{"formula": "CaMn2O4", "sg": "Pbcm", "xc": "r2SCAN+U", "electrons per atom (filled shells, Mn 3d)": 4.9, "band centre from the valence band top (filled shells, Mn 3d) [eV]": -3.36, "electrons per atom (filled shells, O 2p)": 5.2, "band centre from the valence band top (filled shells, O 2p) [eV]": -2.90}
{"formula": "F₆KSr₂", "sg": "#71", "xc": "r2SCAN meta-GGA", "electrons per atom (filled shells, K 3p)": 6.0, "band centre from the valence band top (filled shells, K 3p) [eV]": -9.73, "electrons per atom (filled shells, F 2p)": 5.7, "band centre from the valence band top (filled shells, F 2p) [eV]": -1.10}
{"formula": "Au₆InZn₈", "sg": "#148", "xc": "r2SCAN meta-GGA", "electrons per atom (filled shells, Au 5d)": 9.8, "band centre from the Fermi level (filled shells, Au 5d) [eV]": -5.11, "electrons per atom (filled shells, Zn 3d)": 10, "band centre from the Fermi level (filled shells, Zn 3d) [eV]": -7.46, "electrons per atom (filled shells, In 5s)": 1.5, "band centre from the Fermi level (filled shells, In 5s) [eV]": -6.01}
{"formula": "Sc3AlGe2", "sg": "Immm", "xc": "r2SCAN meta-GGA", "electrons per atom (filled shells, Ge 4p)": 3.3, "band centre from the Fermi level (filled shells, Ge 4p) [eV]": -2.67}
{"formula": "C₉H₆Br₃N", "sg": "#2", "xc": "r2SCAN+rVV10", "electrons per atom (filled shells, Br 4p)": 5.0, "band centre from the valence band top (filled shells, Br 4p) [eV]": -3.16}
{"formula": "K6CuSi2O8", "sg": "P-1", "xc": "r2SCAN+U", "electrons per atom (filled shells, O 2p)": 5.2, "band centre from the valence band top (filled shells, O 2p) [eV]": -2.33}
{"formula": "Ni4PdAlAs", "sg": "P4/mmm", "xc": "r2SCAN meta-GGA", "electrons per atom (filled shells, As 4s)": 1.6, "band centre from the Fermi level (filled shells, As 4s) [eV]": -12.91, "electrons per atom (filled shells, As 4p)": 3.8, "band centre from the Fermi level (filled shells, As 4p) [eV]": -5.32}
{"formula": "FeSbO2Br", "sg": "P21", "xc": "r2SCAN+U+rVV10", "electrons per atom (filled shells, Fe 3d)": 6.2, "band centre from the valence band top (filled shells, Fe 3d) [eV]": -3.97, "electrons per atom (filled shells, Sb 5s)": 1.6, "band centre from the valence band top (filled shells, Sb 5s) [eV]": -7.05, "electrons per atom (filled shells, Sb 5p)": 1.5, "band centre from the valence band top (filled shells, Sb 5p) [eV]": -4.57}
{"formula": "B₄Ca₂Ir₄Pt", "sg": "#69", "xc": "r2SCAN meta-GGA", "electrons per atom (filled shells, Ir 5d)": 8.0, "band centre from the Fermi level (filled shells, Ir 5d) [eV]": -3.86, "electrons per atom (filled shells, Pt 5d)": 8.8, "band centre from the Fermi level (filled shells, Pt 5d) [eV]": -4.60, "electrons per atom (filled shells, B 2p)": 2.6, "band centre from the Fermi level (filled shells, B 2p) [eV]": -4.77}
{"formula": "BaBi₂In₆", "sg": "#123", "xc": "r2SCAN+rVV10", "electrons per atom (filled shells, Bi 6s)": 1.8, "band centre from the Fermi level (filled shells, Bi 6s) [eV]": -10.90, "electrons per atom (filled shells, Bi 6p)": 3.7, "band centre from the Fermi level (filled shells, Bi 6p) [eV]": -2.52}
{"formula": "As₄CeHfSr₂", "sg": "#10", "xc": "r2SCAN+rVV10", "electrons per atom (filled shells, As 4p)": 4.1, "band centre from the valence band top (filled shells, As 4p) [eV]": -1.83}
{"formula": "C₂H₆FeO₆", "sg": "#14", "xc": "r2SCAN+U+rVV10", "electrons per atom (filled shells, Fe 3d)": 6.2, "band centre from the valence band top (filled shells, Fe 3d) [eV]": -3.14, "electrons per atom (filled shells, H 1s)": 0.5, "band centre from the valence band top (filled shells, H 1s) [eV]": -8.02, "electrons per atom (filled shells, C 2p)": 2.0, "band centre from the valence band top (filled shells, C 2p) [eV]": -7.76}
{"formula": "C₁₂H₈CoN₈", "sg": "#2", "xc": "r2SCAN+rVV10", "electrons per atom (filled shells, Co 3d)": 7.3, "band centre from the valence band top (filled shells, Co 3d) [eV]": -1.99, "electrons per atom (filled shells, C 2p)": 2.6, "band centre from the valence band top (filled shells, C 2p) [eV]": -5.88, "electrons per atom (filled shells, N 2p)": 3.3, "band centre from the valence band top (filled shells, N 2p) [eV]": -5.37}
{"formula": "Nb5CuSn3", "sg": "P63/mcm", "xc": "r2SCAN meta-GGA", "electrons per atom (filled shells, Nb 4d)": 4.4, "band centre from the Fermi level (filled shells, Nb 4d) [eV]": -2.34, "electrons per atom (filled shells, Cu 3d)": 9.6, "band centre from the Fermi level (filled shells, Cu 3d) [eV]": -3.45, "electrons per atom (filled shells, Sn 5s)": 1.2, "band centre from the Fermi level (filled shells, Sn 5s) [eV]": -8.45}
{"formula": "InPt₂Zr", "sg": "#225", "xc": "r2SCAN meta-GGA", "electrons per atom (filled shells, Pt 5d)": 9.0, "band centre from the Fermi level (filled shells, Pt 5d) [eV]": -3.64, "electrons per atom (filled shells, Zr 4d)": 2.9, "band centre from the Fermi level (filled shells, Zr 4d) [eV]": -3.32, "electrons per atom (filled shells, In 5s)": 1.2, "band centre from the Fermi level (filled shells, In 5s) [eV]": -6.82}
{"formula": "C₆H₁₂Ga₄O₁₈P₆", "sg": "#2", "xc": "r2SCAN+rVV10", "electrons per atom (filled shells, Ga 4s)": 0.5, "band centre from the valence band top (filled shells, Ga 4s) [eV]": -7.49, "electrons per atom (filled shells, Ga 4p)": 0.8, "band centre from the valence band top (filled shells, Ga 4p) [eV]": -4.83, "electrons per atom (filled shells, H 1s)": 0.7, "band centre from the valence band top (filled shells, H 1s) [eV]": -4.36}
{"formula": "Sc4GeTe4", "sg": "C2/m", "xc": "r2SCAN+rVV10", "electrons per atom (filled shells, Sc 3d)": 1.7, "band centre from the Fermi level (filled shells, Sc 3d) [eV]": -2.41, "electrons per atom (filled shells, Ge 4s)": 1.5, "band centre from the Fermi level (filled shells, Ge 4s) [eV]": -8.24, "electrons per atom (filled shells, Ge 4p)": 3.5, "band centre from the Fermi level (filled shells, Ge 4p) [eV]": -1.78}
{"formula": "CsDyGeI₆", "sg": "#149", "xc": "r2SCAN+rVV10", "electrons per atom (filled shells, Cs 5p)": 6.0, "band centre from the valence band top (filled shells, Cs 5p) [eV]": -7.61, "electrons per atom (filled shells, Dy 5d)": 1.8, "electrons per atom (filled shells, Ge 4s)": 2.0, "band centre from the valence band top (filled shells, Ge 4s) [eV]": -6.05, "electrons per atom (filled shells, Ge 4p)": 1.8}
{"formula": "C₃H₁₂Ga₂N₂Se₇", "sg": "#4", "xc": "r2SCAN+rVV10", "electrons per atom (filled shells, Ga 4p)": 1.3, "band centre from the valence band top (filled shells, Ga 4p) [eV]": -2.98, "electrons per atom (filled shells, C 2p)": 2.9, "band centre from the valence band top (filled shells, C 2p) [eV]": -6.33, "electrons per atom (filled shells, Se 4p)": 4.3, "band centre from the valence band top (filled shells, Se 4p) [eV]": -2.19}
{"formula": "C₁₁H₁₂N₂O₂", "sg": "#2", "xc": "r2SCAN+rVV10", "electrons per atom (filled shells, N 2p)": 2.8, "band centre from the valence band top (filled shells, N 2p) [eV]": -5.73}
{"formula": "La₅O₁₂Ti₂", "sg": "#12", "xc": "r2SCAN meta-GGA", "electrons per atom (filled shells, O 2p)": 4.8, "band centre from the Fermi level (filled shells, O 2p) [eV]": -1.51}
{"formula": "Al₂Ga₅Zn₂", "sg": "#46", "xc": "r2SCAN meta-GGA", "electrons per atom (filled shells, Zn 3d)": 9.9, "band centre from the Fermi level (filled shells, Zn 3d) [eV]": -7.74, "electrons per atom (filled shells, Ga 4s)": 1.2, "band centre from the Fermi level (filled shells, Ga 4s) [eV]": -5.94, "electrons per atom (filled shells, Ga 4p)": 2.2, "band centre from the Fermi level (filled shells, Ga 4p) [eV]": -3.84}
{"formula": "Li₂La₃CmSb₂O₁₂", "sg": "#1", "xc": "r2SCAN meta-GGA", "electrons per atom (filled shells, Cm 5f)": 7.1, "band centre from the valence band top (filled shells, Cm 5f) [eV]": -0.67, "electrons per atom (filled shells, Sb 5s)": 0.7, "band centre from the valence band top (filled shells, Sb 5s) [eV]": -7.56, "electrons per atom (filled shells, Sb 5p)": 1.0, "band centre from the valence band top (filled shells, Sb 5p) [eV]": -4.42}
{"formula": "C₄H₄B₂N₂₀", "sg": "#2", "xc": "r2SCAN+rVV10", "electrons per atom (filled shells, C 2p)": 2.5, "band centre from the valence band top (filled shells, C 2p) [eV]": -5.65, "electrons per atom (filled shells, H 1s)": 0.6, "band centre from the valence band top (filled shells, H 1s) [eV]": -6.40, "electrons per atom (filled shells, B 2p)": 1.6, "band centre from the valence band top (filled shells, B 2p) [eV]": -7.59}